* Ca4AgAuN2 (Amm2): r2SCAN meta-GGA V/N 19.9 Å^3/atom